When an In atom (bonded to 5 O; 2.57 Å from the defect) at interstitial H (charge -1; as a hydroxyl; nearest metals In at 2.6 Å, Zn at 2.6 Å, Zn at 2.6 Å, In at 2.7 Å and In at 2.8 Å) in a-In–Ga–Zn–O with cation ratio In:Ga:Zn = 2:1:2 is calculated with r²SCAN (remark: not checked against measurements; a learned potential made the glass; it may ionize in a larger cell; metals trap two of the electrons, and in HSE06 such forms are almost never as stable as charge +1; without the cell's charged background, about 0.2 eV higher per unit of positive charge; with the core hole its sign may differ), the initial-state In 1s core-level binding energy shift relative to the In average in the defect-free film is 0.17 eV and the In 1s BE shift (initial state only, same atom, defective minus pristine) is -0.06 eV. When an In atom (neighbours O at 2.12, 2.12, 2.14 and 2.16 Å; H at 1.80 Å; nearest metal Zn at 2.98 Å; 1.8 Å from the defect) at interstitial H (charge -1; as H on metal; nearest metals In at 1.8 Å, In at 2.2 Å, Zn at 2.4 Å, Ga at 3.1 Å and Ga at 3.3 Å) in amorphous InGaZnO4 is calculated with r²SCAN (remark: not checked against measurements; a learned potential made the glass; usually not the lowest form at this charge; includes a lasting rearrangement of the glass; without the cell's charged background, about 0.2 eV higher per unit of positive charge; with the core hole its sign may differ), the initial-state In 1s core-level binding energy shift relative to the In average in the defect-free film is 0.22 eV and the In 1s BE shift (initial state only, same atom, defective minus pristine) is -0.51 eV. When an In atom (neighbours O at 2.04, 2.06, 2.20, 2.24 and 2.33 Å; nearest metal In at 2.95 Å) in amorphous In-Ga-Zn oxide (In:Ga:Zn = 3:2:1) (defect-free, quenched sample 8) is calculated with r²SCAN (remark: not checked against measurements; a learned potential made the glass), the initial-state In 1s core-level binding energy shift relative to the In average in the defect-free film is -0.04 eV. When an In atom (bonded to 6 O; 3.73 Å from the defect) at an O vacancy holding two H (charge 0; as two H on metals; the missing O was bonded to 3 In; nearest metals In at 1.8 Å, In at 2.2 Å, In at 2.3 Å, In at 3.1 Å and In at 3.3 Å) in a-In-Zn-O (cation ratio In:Zn = 5:1) is calculated with r²SCAN (remark: not checked against measurements; a learned potential made the glass; includes a lasting rearrangement of the glass; with the core hole its sign may differ), the initial-state In 1s core-level binding energy shift relative to the In average in the defect-free film is -0.17 eV and the In 1s BE shift (initial state only, same atom, defective minus pristine) is 0.10 eV. When an In atom (bonded to 5 O and 1 H; to 5 O without the defect; 2.15 Å from the defect) at two interstitial H from a split H2 (charge 0; as one H on metal and a hydroxyl; the metals nearest to either H are Zn at 1.7 Å, In at 2.1 Å, In at 2.6 Å, In at 2.8 Å and In at 2.9 Å) in a-In-Zn-O (cation ratio In:Zn = 2:1) is calculated with r²SCAN (remark: not checked against measurements; a learned potential made the glass; with the core hole its sign may differ), the initial-state In 1s core-level binding energy shift relative to the In average in the defect-free film is 0.13 eV and the In 1s BE shift (initial state only, same atom, defective minus pristine) is -0.14 eV. When an In atom (bonded to 5 O; to 6 O without the defect; 2.63 Å from the defect) at an O vacancy holding one H (charge +1; as H on metal; the missing O was bonded to 3 In; nearest metals In at 2.1 Å, In at 2.2 Å, In at 2.6 Å, Ga at 2.7 Å and Ga at 3.2 Å) in a-In–Ga–Zn–O with cation ratio In:Ga:Zn = 2:1:3 is calculated with r²SCAN (remark: not checked against measurements; a learned potential made the glass; without the cell's charged background, about 0.2 eV higher per unit of positive charge; with the core hole its sign may differ), the initial-state In 1s core-level binding energy shift relative to the In average in the defect-free film is 0.12 eV and the In 1s BE shift (initial state only, same atom, defective minus pristine) is 0.27 eV. When an In atom (bonded to 6 O; 3.45 Å from the defect) at interstitial H (charge -1; as H on metal; nearest metals In at 1.7 Å, In at 3.1 Å, In at 3.1 Å, In at 3.2 Å and In at 3.5 Å) in amorphous In2O3 is calculated with r²SCAN (remark: not checked against measurements; a learned potential made the glass; usually not the lowest form at this charge; includes a lasting rearrangement of the glass; without the cell's charged background, about 0.2 eV higher per unit of positive charge; with the core hole its sign may differ), the initial-state In 1s core-level binding energy shift relative to the In average in the defect-free film is -0.04 eV and the In 1s BE shift (initial state only, same atom, defective minus pristine) is 0.16 eV. When an In atom (neighbours O at 2.09, 2.12, 2.18 and 2.21 Å; H at 1.81 Å; nearest metal Ga at 3.20 Å; 1.81 Å from the defect) at an O vacancy holding two H (charge 0; as two H on metals; the missing O was bonded to 2 In and 2 Ga; nearest metals In at 1.9 Å, Ga at 2.1 Å, In at 2.1 Å, Ga at 2.9 Å and Ga at 3.4 Å) in amorphous In-Ga oxide (In:Ga = 2:1) is calculated with r²SCAN (remark: not checked against measurements; a learned potential made the glass; includes a lasting rearrangement of the glass; with the core hole its sign may differ), the initial-state In 1s core-level binding energy shift relative to the In average in the defect-free film is 0.18 eV and the In 1s BE shift (initial state only, same atom, defective minus pristine) is 0.27 eV.